compound  symmetry  method  formation energy [eV/atom]  lab value
tetraarsenic tetraselenide  #14  r2SCAN+rVV10  -0.11  formation enthalpy -0.2 eV/atom (monoclinic, 298.15 K)
CuRhBr4  #10  r2SCAN+rVV10  -0.43  -
NaTlAg2Cl4  #47  r²SCAN  -1.08  -
RbNa2B3O6  #9  r²SCAN  -2.41  -
CaNBr  C2/m  r2SCAN+rVV10  -1.47  -
NiRhBe2  #225  GGA-PBEsol  -0.60  -
Pt2ZnGa  #123  r²SCAN  -0.62  -
MoGeSi  #129  r²SCAN  -0.27  -
SiPCl  #164  r2SCAN+rVV10  -0.71  -
Pb7O4(BO3)Br3  #15  r²SCAN  -1.46  -
GaHF2  #107  HSE06+D3  -1.73  -
Ca3Tl8O4  #164  r²SCAN  -1.41  -
SrIr2Al  #166  r²SCAN  -0.60  -
Ca2Rh  Fm-3m  r²SCAN  -0.23  -
strontium disulfide  #140  HSE06+D3  -1.68  -
Rb2SbP  #19  r2SCAN+rVV10  -0.53  -